With r2SCAN meta-GGA, we obtain for Mg₂PtSi₂ (P4/mbm) a zz component of the Mg electric-field-gradient tensor in its principal axis system of -0.65 ×10²¹ V/m², a zz component of the Pt electric-field-gradient tensor in its principal axis system of 21.7 ×10²¹ V/m² and an asymmetry parameter η of the Pt EFG tensor of 0.00.

With r2SCAN meta-GGA, we obtain for LaPtCuSn2 (I-4m2) a zz component of the Pt electric-field-gradient tensor in its principal axis system of -4.13 ×10²¹ V/m² and an asymmetry parameter η of the Pt EFG tensor of 0.00.

Calculations on Pd₆AuIn₂ (C2/m) with r2SCAN meta-GGA yield a zz component of the Au electric-field-gradient tensor in its principal axis system of -2.36 ×10²¹ V/m², an asymmetry parameter η of the Au EFG tensor of 0.65, an Au NQCC (absolute value) of 31.2 MHz and a frequency of the uppermost Au NQR line of 16.7 MHz.

With r2SCAN meta-GGA, we obtain for Pt2Ag2Au5 (P-1) a zz component of the Pt electric-field-gradient tensor in its principal axis system of 2.12 ×10²¹ V/m² and an asymmetry parameter η of the Pt EFG tensor of 0.16.

Calculations on LaAuGa₅ (P4/mmm) with r2SCAN meta-GGA yield a zz component of the Au electric-field-gradient tensor in its principal axis system of -1.74 ×10²¹ V/m² and an asymmetry parameter η of the Au EFG tensor of 0.00.

With r2SCAN meta-GGA, we obtain for Ti₂PdPtZn₄ (P4̄m2) a zz component of the Pt electric-field-gradient tensor in its principal axis system of -1.13 ×10²¹ V/m².

With r2SCAN meta-GGA, we obtain for Fe₂PtAu (Pmmm) a zz component of the Pt electric-field-gradient tensor in its principal axis system of -3.80 ×10²¹ V/m², an asymmetry parameter η of the Pt EFG tensor of 0.97, a zz component of the Au electric-field-gradient tensor in its principal axis system of -8.26 ×10²¹ V/m² and an asymmetry parameter η of the Au EFG tensor of 0.51.

With r2SCAN meta-GGA, we obtain for La₉YIn₂ (P4/mmm) a zz component of the Y electric-field-gradient tensor in its principal axis system of -1.54 ×10²¹ V/m², a zz component of the In electric-field-gradient tensor in its principal axis system of 0.96 ×10²¹ V/m², an In NQCC (absolute value) of 18.0 MHz and a frequency of the uppermost In NQR line of 2.99 MHz.

With r²SCAN+rVV10, we obtain for AgAu₂F₁₂ (P1̄) a zz component of the Au electric-field-gradient tensor in its principal axis system of -9.75 ×10²¹ V/m², an asymmetry parameter η of the Au EFG tensor of 0.48, an Au NQCC (absolute value) of 129 MHz and a frequency of the uppermost Au NQR line of 66.9 MHz.

Calculations on ordered BaIn₀.₅Ga₀.₅ (P4/mmm) with r2SCAN meta-GGA yield a zz component of the In electric-field-gradient tensor in its principal axis system of 0.14 ×10²¹ V/m².

With r2SCAN meta-GGA, we obtain for ErPt2Sn (P63/mmc) a zz component of the Pt electric-field-gradient tensor in its principal axis system of -12.2 ×10²¹ V/m² and an asymmetry parameter η of the Pt EFG tensor of 0.00.

With r2SCAN meta-GGA, we obtain for Zr₅Fe₂Au (I4/mcm) a zz component of the Au electric-field-gradient tensor in its principal axis system of 9.58 ×10²¹ V/m², an asymmetry parameter η of the Au EFG tensor of 0.11, an Au NQCC (absolute value) of 127 MHz and a frequency of the uppermost Au NQR line of 63.5 MHz.

With r2SCAN meta-GGA, we obtain for Hf2TiAu (P4/mmm) a zz component of the Au electric-field-gradient tensor in its principal axis system of -19.0 ×10²¹ V/m², an asymmetry parameter η of the Au EFG tensor of 0.00, an Au NQCC (absolute value) of 251 MHz and a frequency of the uppermost Au NQR line of 125 MHz.

Calculations on La₃Mg₃Ir₂Au (P6̄2m) with r2SCAN meta-GGA yield a zz component of the Ir electric-field-gradient tensor in its principal axis system of 17.3 ×10²¹ V/m², an asymmetry parameter η of the Ir EFG tensor of 0.00, an Ir NQCC (absolute value) of 341 MHz and a frequency of the uppermost Ir NQR line of 170 MHz.

With r2SCAN meta-GGA, we obtain for Ag₃AuS₂ (I4₁32) a zz component of the Au electric-field-gradient tensor in its principal axis system of -46.0 ×10²¹ V/m², an asymmetry parameter η of the Au EFG tensor of 0.00, an Au NQCC (absolute value) of 608 MHz and a frequency of the uppermost Au NQR line of 304 MHz.

Calculations on PtAu₂Bi₆ (P3̄1m) with r²SCAN+rVV10 yield a zz component of the Au electric-field-gradient tensor in its principal axis system of -2.58 ×10²¹ V/m², an asymmetry parameter η of the Au EFG tensor of 0.00, an Au NQCC (absolute value) of 34.1 MHz, a frequency of the uppermost Au NQR line of 17.0 MHz and an asymmetry parameter η of the Bi EFG tensor of 0.05.

Calculations on AgAu₂Sn₄ (C2/m) with r2SCAN meta-GGA yield a zz component of the Au electric-field-gradient tensor in its principal axis system of 7.51 ×10²¹ V/m², an asymmetry parameter η of the Au EFG tensor of 0.05, an Au NQCC (absolute value) of 99.4 MHz and a frequency of the uppermost Au NQR line of 49.7 MHz.

Calculations on HfRh₂Pt (P4/mmm) with r2SCAN meta-GGA yield a zz component of the Pt electric-field-gradient tensor in its principal axis system of -7.55 ×10²¹ V/m² and an asymmetry parameter η of the Pt EFG tensor of 0.00.

Calculations on Sc₂PtSn₂ (C2/m) with r2SCAN meta-GGA yield a zz component of the Pt electric-field-gradient tensor in its principal axis system of -8.15 ×10²¹ V/m² and an asymmetry parameter η of the Pt EFG tensor of 0.89.

Calculations on Ni2Pd3Zn (Cmmm) with r2SCAN meta-GGA yield a zz component of the Zn electric-field-gradient tensor in its principal axis system of -0.31 ×10²¹ V/m², an asymmetry parameter η of the Zn EFG tensor of 0.77, a Zn NQCC (absolute value) of 0.924 MHz and a frequency of the uppermost Zn NQR line of 0.254 MHz.

With r2SCAN meta-GGA, we obtain for Mg₈PtGa₂ (C2/m) a zz component of the Pt electric-field-gradient tensor in its principal axis system of -8.56 ×10²¹ V/m² and an asymmetry parameter η of the Pt EFG tensor of 0.12.

Calculations on NiAuS2 (R-3m) with r2SCAN meta-GGA yield a zz component of the Au electric-field-gradient tensor in its principal axis system of -45.3 ×10²¹ V/m² and an asymmetry parameter η of the Au EFG tensor of 0.00.

With r2SCAN meta-GGA, we obtain for Y₂Pt₄Zn₅ (Fmmm) a zz component of the Pt electric-field-gradient tensor in its principal axis system of -6.02 ×10²¹ V/m² and an asymmetry parameter η of the Pt EFG tensor of 0.17.

With r2SCAN meta-GGA, we obtain for Ru4RhPt (C2/m) a zz component of the Pt electric-field-gradient tensor in its principal axis system of 1.85 ×10²¹ V/m² and an asymmetry parameter η of the Pt EFG tensor of 0.19.